Simulation summary

crystal & symmetry & system & method & remark & result \\
\hline
Ga2Te2ClI & - & two-dimensional structure, both in-plane lattice constants changed by +0.75% & DFT (PBEsol) & doubtful: the k-points may have missed a band edge, or a crossing of bands & CBM effective mass 0.32 m_e \\
Zr2Ag & No. 63 & - & DFT-LDA & doubtful: it includes the strain energy of another functional's geometry & ΔE vs. I4/mmm order 101.0 meV per atom \\
GaInPAs & No. 115 & (110) plane strained biaxially by -2.4% & GFN1-xTB (tight binding) & - & strain energy Es 7.667 meV per atom; average in-plane normal stress (+ tensile, − compressive) -2.172 GPa \\
LiOH & No. 160 & uniaxial [0001] strain of -4.5%, laterally clamped & DFT (PBEsol) & - & static dielectric constant κ 8.0 \\